Simulation summary

| Crystal | Symmetry | Method | Atomic volume [Å³ per atom] |
|---|---|---|---|
| rhombohedral Ti3Mg2 | R-3m, rhombohedral | EAM (force field) | 19.4 |